Calculated properties

Formula  Symmetry  Case  Functional  Remark  Substitution energy [eV]
NbNiSn  P6_3/mmc, hexagonal  antimony substituting for tin, 1 in every 12 substituted  hybrid DFT (HSE06)  -  -0.06
Pb2TiSnO6  R3, rhombohedral  aluminum substituting for lead (site 2 of 2), 1 in every 8 substituted  hybrid DFT (HSE06)  doubtful: it includes the strain energy of another functional's geometry  -1.76
NiAs-type ScTe  P63/mmc  Hf substituting for Sc, 1 in 24  TM  doubtful: it includes the strain energy of another functional's geometry  1.51
PtNi2Si3  R3m, rhombohedral  bismuth substituting for silicon (site 1 of 3), 1 in every 12 substituted  optB88-vdW  doubtful: it includes the strain energy of another functional's geometry  1.57
beta-Y2Si2O7  C2/m  W substituting for Si, 1 in 6  MS1  doubtful: it includes the strain energy of another functional's geometry  5.82
Ba3VO5  I4/mcm  Sr substituting for Ba (10-fold site), 1 in 12  DFT (r2SCAN)  doubtful  0.41
MgY3Cu8  Cm, monoclinic  silver substituting for copper (site 3 of 4), 1 in every 24 substituted  r2SCAN+SOC  doubtful: it includes the strain energy of another functional's geometry  0.14
Ba4PtO6  R-3c  Nb substituting for Pt, 1 in 4  DFT (PBEsol)  -  -5.61
TaAl  I4_1/amd, tetragonal  gallium substituting for aluminum, 1 in every 18 substituted  rMS-RPBEl  doubtful: it includes the strain energy of another functional's geometry  0.03
RbNaPtAs2  Cmcm, orthorhombic  silicon substituting for arsenic, 1 in every 16 substituted  r2SCAN+rVV10  -  0.60
Cd2HgZnTe4  P-42m, tetragonal  manganese substituting for zinc, 1 in every 4 substituted  SevenNet-0 (machine-learned potential)  -  0.66
WSi4C5  R3m, rhombohedral  vanadium substituting for tungsten, 1 in every 4 substituted  hybrid DFT (HSE06)  doubtful: it includes the strain energy of another functional's geometry  -1.50
Cd2Zn3SSe4  R3m  In substituting for Cd (next to 3 S and 1 Se), 1 in 8  PBEsol+D3(BJ)  doubtful: it includes the strain energy of another functional's geometry  1.00
Ga4AlPSb4  R3m, rhombohedral  zinc substituting for gallium (site 3 of 4), 1 in every 12 substituted  DFT (r2SCAN)  -  0.47
Ca6NiSb2  P-62m, hexagonal  arsenic substituting for antimony, 1 in every 12 substituted  hybrid DFT (HSE06)  -  -0.11
CdAs4  P2_1/c, monoclinic  lead substituting for arsenic (4-fold site), 1 in every 24 substituted  hybrid DFT (HSE06)  doubtful: it includes the strain energy of another functional's geometry  0.84